First-principles data

Ca6RhAu5 (space group Immm)
functional: DFT (r2SCAN)
avg. Bader charge (Ca): 1.37 e
avg. Bader charge (Rh): -1.52 e
avg. Bader charge (Au): -1.34 e

Nd7Pt3 (space group P6_3mc)
functional: DFT (r2SCAN)
avg. Bader charge (Nd): 0.95 e
avg. Bader charge (Pt): -2.21 e